| compound | method | remark | result | experiment |
|---|---|---|---|---|
| single-layer GaTe contacted by Ti(0001) | r2SCAN+rVV10 with HSE06 band edges | this method failed a lab check: a barrier's change between two contacts, against spectra | electron barrier 0.669 eV; hole barrier 1.45 eV | - |
| GaAs(100) [F-43m] covered by Co(100) [Fm-3m] | r2SCAN+rVV10 with HSE06 band edges | this method failed a lab check: a barrier's change between two metals on one substrate | electron barrier 1.06 eV; hole barrier 0.247 eV | Co on GaAs: Schottky barrier for electrons 0.86 eV (single crystal, (100) face, n-type, clean surface, C/V), Schottky barrier for holes 0.61 eV (single crystal, (100) face, p-type, I-V) |
| TiO2(100) [P4_2/mnm] covered by Cu(110) [Fm-3m] | r2SCAN+rVV10 with HSE06 band edges | this method failed a lab check: a barrier's change between two metals on one substrate | electron barrier 0.463 eV; hole barrier 2.91 eV | - |
| Pm-3n W(100) on P42/nmc HfO2(001) | r2SCAN+rVV10 with HSE06 band edges | this method failed a lab check: a barrier's change between two metals on one substrate | electron barrier 1.61 eV; hole barrier 4.70 eV | - |
| SrZn2P2(0001) [P-3m1] covered by AuSn(10-10) [P6_3/mmc] | r2SCAN+rVV10 with HSE06 band edges | this method failed a lab check: a barrier's change between two metals on one substrate | electron barrier 0.926 eV; hole barrier 0.520 eV | - |
| ZnP2(001) [P4_32_12] covered by Ti2AlC(0001) [P6_3/mmc] | r2SCAN+rVV10 with HSE06 band edges | this method failed a lab check: a barrier's change between two metals on one substrate | electron barrier 0.891 eV; hole barrier 1.23 eV | - |
| Fm-3m Ni(100) on P42/mnm MnF2(100) | r2SCAN+rVV10 with HSE06 band edges | this method failed a lab check: a barrier's change between two metals on one substrate | electron barrier 3.01 eV; hole barrier 1.80 eV | - |
| HfO2(001) [P4_2/nmc] covered by Ti(0001) [P6_3/mmc] | r2SCAN+rVV10 with HSE06 band edges | this method failed a lab check: a barrier's change between two metals on one substrate | electron barrier 1.06 eV; hole barrier 5.25 eV | - |
| Ir(111)/Li2O(111) stack | r2SCAN+rVV10 with HSE06 band edges | - | electron barrier 5.32 eV | - |
| InVO4(001) [Cmcm] covered by ZrAl3(101) [I4/mmm], coincidence cell 2 | r2SCAN+rVV10 with HSE06 band edges | this method failed a lab check: a barrier's change between two metals on one substrate | electron barrier 0.664 eV; hole barrier 3.98 eV | - |
| BaNiO3(10-10) [P6_3/mmc] covered by CrB(021) [Cmcm] | r2SCAN+rVV10 with HSE06 band edges | this method failed a lab check: a barrier's change between two metals on one substrate | electron barrier 0.410 eV; hole barrier 2.79 eV | - |
| YAs/InGaP2(110) contact | r2SCAN with HSE06 band edges | this method failed a lab check: a barrier's change between two contacts on one III–V crystal; this method failed a lab check: a barrier's change between two nitrides or other such compounds on Si or Ge | electron barrier 0.994 eV; hole barrier 0.739 eV | - |
| NiGe/InP(100) contact | r2SCAN with HSE06 band edges | this method failed a lab check: a barrier's change between two contacts on one III–V crystal; this method failed a lab check: a barrier's change between two nitrides or other such compounds on Si or Ge | electron barrier 0.296 eV; hole barrier 1.04 eV | - |
| P4/mmm MnPt(110) on P63/mmc TlInS2(10-10) | r2SCAN+rVV10 with HSE06 band edges | this method failed a lab check: a barrier's change between two metals on one substrate | electron barrier 0.269 eV; hole barrier 0.514 eV | - |
| LiAlSi(100) [F-43m] covered by CuMnAs(001) [P4/nmm] | r2SCAN+rVV10 with HSE06 band edges | this method failed a lab check: a barrier's change between two metals on one substrate | electron barrier 0.243 eV; hole barrier 0.220 eV | - |
| Mo on ZnS(110) | r2SCAN with HSE06 band edges | this method failed a lab check: a barrier's change between two contacts on one III–V crystal; this method failed a lab check: a barrier's change between two nitrides or other such compounds on Si or Ge | electron barrier 1.44 eV; hole barrier 1.92 eV | - |